Formula	Space group	Case	Theory	Remark	Result
In1 Sb1	F-43m	pure shear stress on the (111) plane in the [11-2] direction	DFT (r2SCAN)	-	strain energy (at 21% shear strain) 69.1 meV/atom; strain energy (at 24.5% shear strain) 89.7 meV/atom; strain energy (at 28% shear strain) 111.5 meV/atom; strain energy (at 31.5% shear strain) 133.8 meV/atom; strain energy (at 35% shear strain) 156.2 meV/atom; strain energy (at 38.5% shear strain) 177.9 meV/atom
Al2 Cu1	I4/mcm	C16-type structure, fully relaxed shear deformation in the (110)[001] system	DFT (r2SCAN)	past the first instability in r2SCAN	strain energy (at 24.5% shear strain) 84.9 meV/atom
B2 Hf1	P6/mmm	AlB2 prototype, [10-10] tensile loading, all other stresses zero	DFT (r2SCAN)	-	strain energy (at 12.5% tensile strain) 185.3 meV/atom; strain energy (at 13.8% tensile strain) 211.2 meV/atom; strain energy (at 15% tensile strain) 236.2 meV/atom
Al3 V1	I4/mmm	D0₂₂-type, tensile strain along [100] with all other stress components relaxed	DFT (r2SCAN)	run without spin, though a magnetic state lies lower at the highest stress	strain energy (at 1% tensile strain) 0.9 meV/atom; strain energy (at 2.5% tensile strain) 5.6 meV/atom; strain energy (at 5% tensile strain) 22.1 meV/atom; strain energy (at 7.5% tensile strain) 48.4 meV/atom; strain energy (at 10% tensile strain) 83.4 meV/atom; strain energy (at 12.5% tensile strain) 124.8 meV/atom